{"formula": "GaInSeS2", "sg": "Cmc2_1", "xc": "r2SCAN+rVV10", "volume [Å³ per atom]": 23.3}